r2SCAN+rVV10 gives a short-circuited RuAl(110)/Hf0.5Zr0.5O2(001)/RuAl(110) capacitor with a ferroelectric Pca2_1 film (tFE = 4 cation layers, ordered alloy, RuAl (CsCl type) strained to match the FE, single domain, abrupt electrode/FE interfaces, P = 0 for cubic fluorite) (remark: not checked against measurements) a lower principal strain of the electrode to fit the film (positive if tensile) of 1.6 % and a higher principal strain of the electrode to fit the film (positive if tensile) of 3.4 %.

LAK with a full core hole on r2SCAN geometries predicts that an O atom (neighbours Ga at 1.83 Å (which has 4 O), Ga at 1.93 Å (5 O), Zn at 2.04 Å (4 O)) in a-InGaZnO4 (cooling rate 3 K/ps) (quenched, defect-free, sample ID 4, 1 eV broadening applied, energy calibrant: measured ZnO peak) (remark: not checked against measurements; a learned potential made the glass) has a peak cross-section of the O K-edge absorption (1st of 4 peaks) of 1.13 Mb, a peak cross-section of the O K-edge absorption (2nd of 4 peaks) of 0.83 Mb, a peak cross-section of the O K-edge absorption (3rd of 4 peaks) of 0.82 Mb and a peak cross-section of the O K-edge absorption (4th of 4 peaks) of 0.37 Mb.

rev-vdW-DF2//r2SCAN+rVV10 predicts that the reaction Ge2H6(g) → GeH3* + GeH3* (dissociative adsorption) at two bonded surface atoms (bare Ge and bare Ge) on H-terminated Ge(110) except at the reaction site (1.36 nm² surface cell) (remark: not checked against measurements) has an adsorption energy before reaction (negative if bound) of -0.38 eV and a reaction energy (from the separated reactants to the product, at the best site found) of -1.59 eV.

rev-vdW-DF2//r2SCAN+rVV10 predicts that aniline adsorbed on OCH3-terminated α-cristobalite SiO2(101) (4.9 OCH3/nm²) (1.63 nm² supercell) (remark: not checked against measurements) has a molecular adsorption energy (negative if bound) of -0.56 eV.

rev-vdW-DF2//r2SCAN+rVV10 predicts that the reaction C5H13O2Si* + H2 → C5H14O2Si + H* at a full inhibitor layer of trimethoxy(propyl)silane (bound by Si(nPr)(OMe)3 + H* → SiC5H13O2* + CH4O; 2.5 per nm²) on amorphous HfO2 with 6.7 OH per nm² (1.19 nm² cell) (remark: r2SCAN+rVV10 missed its lab check on layers' densities and losses; one patch of a glass that a learned potential made; the reference surface relaxed to a lower form) has a reaction energy (from the separated reactants to the adsorbed products) of 1.72 eV, a reaction energy (from the separated reactants to the separated products) of 2.06 eV and a desorption energy of the gaseous product of 0.34 eV.

RPBE ΔSCF on r2SCAN+rVV10 geometries predicts that a C atom (bonded to 3 H and C; one of 3 alike) of intact adsorbed tBuNH2 on pristine Ru(0001) (adsorbate coverage of 0.99 per nm²) (remark: not checked against measurements) has a core-level C 1s binding-energy shift (relative to C bonded to 3 H and C in gaseous tBuNH2, after adding the adsorbate-free surface's work function) of -0.80 eV.

r2SCAN + T-matrix and Boltzmann transport gives V on Al's site in wurtzite AlN (P63mc) (neutral, 2 unpaired electrons, 1e20 defects/cm³) (remark: this method missed its lab check; leaves out scattering by the defect's spin or reorientation) a mean phonon-defect scattering rate from the mass change alone (2 THz) of 0.097 ns⁻¹, a mean phonon-defect scattering rate from the mass change alone (3 THz) of 0.57 ns⁻¹, a mean phonon-defect scattering rate from the mass change alone (4 THz) of 2.3 ns⁻¹, a mean phonon-defect scattering rate from the mass change alone (6 THz) of 31 ns⁻¹, a mean phonon-defect scattering rate from the mass change alone (8 THz) of 47 ns⁻¹ and a mean phonon-defect scattering rate from the mass change alone (12 THz) of 36 ns⁻¹.

harmonic transition-state theory on optB88-vdW//rev-vdW-DF2 gives CH3CCH(ads) → CH2CCH(ads) + H(ads) on the Mo(110) surface (remark: the same calculation in rev-vdW-DF2 missed its lab check on barriers) a log10 of the forward rate constant in s⁻¹ (200 °C) of 6.4, a log10 of the forward rate constant in s⁻¹ (300 °C) of 7.5, a log10 of the forward rate constant in s⁻¹ (400 °C) of 8.4, a log10 of the backward rate constant in s⁻¹ (300 °C, per site at unit coverages) of 8.0 and a log10 of the reaction probability per collision from the gas (300 °C) of 0.0.

r2SCAN with half a core hole predicts that an O atom (neighbours Ga at 1.82 Å (which has 5 O), Zn at 1.87 Å (4 O), Zn at 1.95 Å (5 O)) in a-In–Ga–Zn–O with cation ratio In:Ga:Zn = 2:1:2 (quenched, defect-free, sample ID 2, 1 eV broadening applied, energy calibrant: measured ZnO peak) (remark: such values missed their lab check; a learned potential made the glass) has an onset of the O K-edge absorption (where the cross-section reaches 0.25 Mb) of 531.99 eV, a centroid of the O K-edge absorption (over 528 to 548 eV) of 539.05 eV, a peak energy of the O K-edge absorption (1st of 4 peaks) of 534.6 eV, a peak energy of the O K-edge absorption (2nd of 4 peaks) of 537.0 eV, a peak energy of the O K-edge absorption (3rd of 4 peaks) of 540.9 eV and a peak energy of the O K-edge absorption (4th of 4 peaks) of 544.4 eV.

r2SCAN+rVV10//rev-vdW-DF2 gives the reaction cyclo[CH(O)CHCHCHCHCHCHCH]* → cyclo[C(O)CHCHCHCHCHCHCH]* + H* on Cu(111) (remark: the same calculation in rev-vdW-DF2 missed its lab check) an activation barrier from the adsorbed reactant of 0.76 eV.